compound & case & theory & remark & result \\
\hline
amorphous InGaZnO₄ (a-InGaZnO₄) & O vacancy (charge +1; the missing O was bonded to 3 In and 1 Zn; nearest metals Zn at 1.8 Å, In at 2.0 Å, In at 2.3 Å, In at 2.5 Å and Ga at 3.6 Å) & DFT (r2SCAN) & not checked against measurements; a learned potential made the glass; this form is never the stable one in HSE06 & standard deviation σ of the entire In, Ga and H hyperfine pattern in ESR 113.5 mT; second-moment width √M2 of the full In, Ga and H ESR hyperfine envelope omitting the nucleus with the largest share of M2 33.0 mT; spin-density participation ratio normalised to a cell of about 170 atoms 0.071 \\
gaseous GaH(NH3) & name: amminehydridogallium & CCSD(T)//ωB97X-D3(BJ) & not checked against measurements; the ion is at best metastable & vertical electron detachment energy of the weakly bound anionic fragment complex 0.28 eV \\